DFT results

When the gas-phase dissociative electron attachment e⁻ + Si(nPr)(OMe)2 → Si(nPr)(OMe)⁻ + OCH3 is calculated with r2SCAN-D4//ωB97X-D3(BJ) (remark: not checked against measurements), the thermochemical threshold E$_{th}$(0 K) is 3.05 eV.